With WC, we obtain for ordered Ge$_{0.125}$Si$_{0.875}$C (P3m1) a directional harmonic mean hole mass ⟨1/m$_{h}$*⟩⁻¹ of 0.628 m₀.
With MACE-MPA-0 (machine-learned potential), we obtain for Pb$_{2}$ZrSnO$_{6}$ (P4/mmm) a Voigt–Reuss–Hill shear modulus of 74.33 GPa, an aggregate Young's modulus Y (VRH) of 192.1 GPa, an elastic stiffness coefficient c$_{11}$ of 252.8 GPa, an elastic stiffness coefficient c$_{12}$ of 121.9 GPa, an elastic stiffness coefficient c$_{13}$ of 92.82 GPa and an elastic stiffness coefficient c$_{33}$ of 267.5 GPa.